Computed values

Formula	Symmetry	Case	Functional	Result
Sc2RuIr	#123	lattice fixed to that of Sc2RuNi	LDA (VWN)	average vF 6.639 10⁵ m/s
Pr2Zn2Al4SiGe	Amm2	-	PET-OMat-S (machine-learned potential)	volume per atom 19.5 Å³/atom